HISS+SOC run on D022 tantalum trialuminide, biaxially strained by +1% in the (001) plane finished: density of states within about 0.2 eV of the Fermi level = 0.101 states/eV per atom, energy relative to the unstrained cell = 3.457 meV/atom, mean in-plane stress, positive in tension = 3.489 GPa
MACE-MPA-0 (machine-learned potential) run on AuAg2In (space group I4/mmm) finished: lowest optical phonon at the zone centre (negative if imaginary) = 65.02 cm⁻¹
r2SCAN+rVV10 run on Ba2Au2SnSbGe4 (space group Amm2) finished: density of states within about 0.2 eV of the Fermi level = 0.283 states/eV per atom
hybrid DFT (HSE06) run on MgCaNi2P2 (space group P-3m1) (remark: without LO-TO splitting) finished: highest zone-center phonon = 348 cm⁻¹
hybrid DFT (HSE06) run on ordered AgAuSe0.5S0.5 (space group Pm) (remark: doubtful: the cell and its end members may not have kept one structure) finished: energy of mixing from AgAuS and AgAuSe in the P21/m structure = 3.026 meV/atom
SCAN+rVV10 run on RbAgInF6 (space group C2) finished: formation energy = -2.31 eV per atom
rVV10 run on HfMo4Se10 (space group P-3m1), on the lattice of HfSn4Se10 (remark: doubtful: two programs disagree under rVV10) finished: magnetic moment = 0.54 μB per atom
MS2 run on ordered AlP0.25As0.25Sb0.5 (space group I-42m) (remark: doubtful: it includes the strain energy of another functional's geometry) finished: formation energy = -0.39 eV per atom